amorphous InGaO_x (In/Ga = 1/5), O atom (bonded to 1 In and 2 Ga; 3.21 Å from the defect) at an O vacancy (charge +2; the missing O was bonded to 1 In and 2 Ga; nearest metals Ga at 2.0 Å, In at 2.4 Å, Ga at 2.5 Å, Ga at 3.4 Å and Ga at 3.7 Å) / DFT-r2SCAN (remark: not checked against measurements; a learned potential made the glass; the structure isn't a minimum in HSE06; includes a lasting rearrangement of the glass; without the cell's charged background, about 0.2 eV higher per unit of positive charge; with the core hole its sign may differ) / O 1s XPS binding energy shift (initial-state approximation) referenced to the mean of all O sites in the defect-free film 0.79 eV / initial-state oxygen 1s core-electron binding energy minus that of the same atom without the defect 0.43 eV
amorphous Al2O3 with 7.2 OH per nm², reaction C3H9OSi* + H* → C3H10OSi at a full inhibitor layer of (diethylamino)trimethylsilane (bound by SiMe3(NEt2) + H* → SiC3H9* + C4H11N; 2.7 per nm²), 1.11 nm² cell / transition-state theory on r²SCAN+rVV10 (remark: this method missed its lab check on layers' densities and losses; one patch of a glass that a learned potential made; the slab has a lower form) / log10(r_net / s⁻¹) per site at 150 °C, competing reactions neglected 3.2 / log10(r_net / s⁻¹) per site at 250 °C, competing reactions neglected 6.2 / log10(r_net / s⁻¹) per site at 350 °C, competing reactions neglected 8.2 / log10(r_net / s⁻¹) per site at 450 °C, competing reactions neglected 9.6
compacted amorphous SiO2, one Ne atom, in the ring of 10 Si and 10 O forming one cell's limiting constriction, whose centre lies 1.84 Å from the nearest atom of the undistorted network, shortest contact 2.28 Å for Ne···O / PBE0-D3(BJ) on r²SCAN+rVV10 geometries (remark: not checked against measurements; the glass is a bond-switching model) / activation energy of permeability (peak of the lowest-barrier path across the glass, gas-phase reference) 0.93 eV / migration energy Em (deepest site to the peak of the lowest-barrier path across the glass) 0.96 eV
free pair of neutral titanium and molybdenum atoms, lowest potential curve found, separated-atom asymptote set to zero / scalar-relativistic LDA (remark: not checked against measurements) / interatomic potential at 1.2 Å 30.22 eV / interatomic potential at 1.3 Å 14.66 eV / interatomic potential at 1.4 Å 5.261 eV / interatomic potential at 1.5 Å -0.092 eV / interatomic potential at 1.6 Å -2.891 eV / interatomic potential at 1.8 Å -4.885 eV
InGaZnO4 in P2/m, Tc on the Ga site, ordered cation arrangement, most stable geometry at each charge q / DFT-HSE06 (remark: the supercell may bias an open shell's anisotropy; not checked against measurements) / minimum principal component of the elastic dipole tensor, charge state +2, Fermi level at the valence band maximum (positive for expansion) 4.2 eV / middle eigenvalue of the elastic dipole tensor, charge state +2, EF at the valence band maximum (positive for lattice expansion) 7.6 eV / largest principal elastic dipole component, q = +2, Fermi level referenced to and set at the VBM (positive sign for lattice dilation) 14.9 eV
NH3* → NH2* + H* on Mo(110) precovered with 10.7 F/nm², A = 1.12 nm² / harmonic transition-state theory on rev-vdW-DF2 (remark: this method missed its lab check on clean surfaces' barriers; the layer has a lower arrangement that the search missed; the barrier may be too high, as the path starts above the reactants' lowest state) / log10(kf/s⁻¹) at 200 °C 4.6 / log10(kf/s⁻¹) at 300 °C 6.0 / log10(kf/s⁻¹) at 400 °C 7.0 / log10(k_rev/s⁻¹) at 300 °C, per site at unit coverages 1.5
bare Ru(0001), tetrakis(dimethylamido)hafnium adsorbed on a full inhibitor layer of trimethylamine (bound by NMe3 → C3H8N* + ½ H2; 3.2 per nm²), 1.57 nm² cell / optB88-vdW//r²SCAN+rVV10 (remark: not checked against measurements) / molecular E_ads, negative for exothermic adsorption -0.95 eV
monoclinic HfO2 in P21/c, interstitial C, net spin 1 μB at charge +3 and 0 μB at charge +2, in a metastable form at charge +3 / HISS (remark: one charge is never the lowest (negative U); such values missed their lab check) / vertical emission energy for radiative capture of an electron by the defect in charge state +3 3.47 eV
O vacancy near the interface of amorphous Al2O3 on cubic bixbyite In2O3(001), site with 2 Al and 2 In neighbors in amorphous Al2O3, 0.1 Å away from interface 1 / TASK (remark: one site in one model; a metastable level in HSE06; a nearby site is lower; a lower state of another sort isn't counted; includes a wider rearrangement of the stack; not converged with the cell's size; a lower structure may be missing; the same calculation in HSE06 missed its lab check) / +2/+1 transition level above the VBM of bixbyite In2O3 2.42 eV
α-GeSe in Pnma, interstitial O, with the pure elements as reservoirs / rev-vdW-DF2 with HSE06 band edges (remark: a lower state may be missing; not checked against measurements) / E_form (EF at midgap) -1.28 eV / preferred defect charge q with the electron chemical potential at mid-gap 0.00 e
wurtzite AlN with Mg on 12.5% of the cation sites and Hf on 12.5% of the cation sites, with the dopants filling whole columns along c, stress-free, Al36Mg6Hf6N48 cell, single domain / r²SCAN+rVV10 (remark: not checked against measurements) / C11 339 GPa / C12 145 GPa / C13 117 GPa / C33 289 GPa / C44 110 GPa
Si(001)-(2×1)-H surface with the in-plane lattice strained −1.5% from its unstrained value, reaction Si2H6(g) + H* → SiH3* + SiH4(g) (exchange with a surface group; the molecule's Si atom gives one of its own H atoms to the leaving group, and takes the surface's) at a surface Si atom, surface supercell of 2.29 nm² / ωB97M-V//r²SCAN+rVV10 (remark: not checked against measurements) / E_ads before reaction (negative = bound) -0.47 eV / reaction energy with both reactants and products at infinite separation -0.33 eV / energy of reaction from isolated reactants to adsorbed products, before any product desorbs -0.53 eV / desorption energy E_des (gaseous product) 0.21 eV
vacuum-separated Hf0.5Zr0.5O2 (001) slab containing 6 cation planes and constructed from the non-centrosymmetric orthorhombic structure (space group Pca2_1), slab with 1 O replaced per side in a 26 Å² cell (2 Cl per replaced atom), c as the polar axis, Hf planes alternating with Zr planes, positive/negative faces defined as cut / r²SCAN+rVV10 (remark: not checked against measurements; the film left that phase as it relaxed, and what it became depends on the search) / mean bond length of Cl bound to 1 cation (at the polarization's positive face) 2.39 Å / mean Bader charge of Cl bound to 1 cation (at the polarization's positive face) -0.62 e / mean M–(μ_2-Cl) bond distance on the face with positive bound charge 2.53 Å / mean Bader charge of 2-coordinate chlorine at the positively polarised face -0.64 e / mean M–(μ_2-O) bond distance on the face with positive bound charge 1.93 Å / mean Bader charge of 2-coordinate oxygen at the positively polarised face -1.18 e
splitting of cyclo[CH2CH2CH2CHCH2CH2CHCH] into cycloocta-1,5-diene and atomic hydrogen on iridium (211) (all species adsorbed), cod: 1,5-cyclooctadiene / harmonic transition-state theory on r²SCAN+rVV10//rev-vdW-DF2 (remark: the same calculation in rev-vdW-DF2 missed its lab check on barriers) / log10(kf/s⁻¹) at 200 °C 11.6 / log10(kf/s⁻¹) at 300 °C 11.8 / log10(kf/s⁻¹) at 400 °C 12.0 / log10(k_rev/s⁻¹) at 300 °C, per site at unit coverages 3.9
the reaction W((CH3)3CN)2(N(CH3)2)2* → W(CH3C(CH2)(CH3)N)((CH3)3CN)(N(CH3)2)2* + H* on Si-terminated tetragonal WSi2(112) / RPBE//rev-vdW-DF2 / ETS − EIS, with the adsorbed reactant as initial state 1.85 eV / transition-state level on the energy profile, with the gas-phase reactant as zero 1.76 eV
polar orthorhombic (Pca21) HfO2 with Ca on 3.12% of the cation sites and compensating vacancies on 1.56% of the O sites, (111) film at +2% biaxial strain, one quasi-random Hf31CaO63 cell, single domain, axis 1 the long one and 3 along the polarization as counted from fluorite / r²SCAN+rVV10 (remark: not checked against measurements) / piezoelectric stress coefficient e33 -1.25 C/m² / piezoelectric stress coefficient e31 -2.08 C/m² / piezoelectric stress coefficient e32 -1.58 C/m² / piezoelectric stress coefficient e15 -0.37 C/m² / piezoelectric stress coefficient e24 0.59 C/m²